Simulation summary

According to SevenNet-0 (machine-learned potential), Ti2VGe2 in P4/mbm (remark: without LO-TO splitting) has a highest zone-center phonon of 269 cm⁻¹.

At the HSE06 level, ordered Ga0.6Al0.4P(100) surface in Imm2 (film thickness 5.8 Å) shows a calculated smallest direct gap of 1.387 eV.

At the HSE06 level, CmCl3 in P6_3/m shows a magnetic moment of 1.8 μB per atom.

According to vdW-DF-C09, the (110) surface of PbZrF6 in Cmme (15.6 Å film) has an electron affinity of 3.3 eV.

According to LDA, the (110) surface of TiCo2Sn in P4/mmm (6.5 Å film) has a density of states within about 0.2 eV of the Fermi level of 0.704 states/eV per atom and a largest spin moment on one atom of 0.001 μB.

At the r²SCAN level, Ir2PdGa3 in P4/mmm shows a formation energy of -0.5 eV per atom.

According to PBEsol, a zinc atom occupying a silver lattice site in Ag3AsO4 in P-43n (1 of 12 replaced) has a substitution energy of -2.1 eV.

At the HSE06 level, Fe2Co2PtNi in P3m1 shows a density of states within about 0.4 eV of the Fermi level of 0.384 states/eV per atom, a spin polarisation near the Fermi level of -40.28 % and a largest spin moment on one atom of 3.382 μB.

At the SevenNet-l3i5 (machine-learned potential) level, Ta3Nb4(110) surface in I4/mmm (film thickness 4.6 Å) shows a surface energy of 1.8 J/m².

According to PBEsol, an indium atom occupying a mercury lattice site in Cu2HgI4 in P-42m (1 of 4 replaced) has a substitution energy of 0.1 eV.

According to PBEsol, Hg substituting for Al in Nb4AlC2P in P-6m2 (1 in 4) has a density of states within about 0.4 eV of the Fermi level of 0.383 states/eV per atom.

According to HISS, MgY2F8(001) surface in C2/m (film thickness 4.3 Å) has an electron affinity of 1.4 eV.

According to PBEsol, ordered PbS0.75Se0.25 in P2_1/m has a formation energy of -0.6 eV per atom.

According to HSE06, Mg4Sc6HfZr in I4/mmm has a formation energy of 0.0 eV per atom.

According to r²SCAN, neutral hydrogen in an interstitial position in Mg3MnN3 in P-3 (42-atom supercell) has a net spin moment of the cell of 1 μB and a largest spin moment on one atom of 2.334 μB.

According to r²SCAN, Sr2Ca2Bi2S in I4/mmm has an electron effective mass of 0.27 electron masses.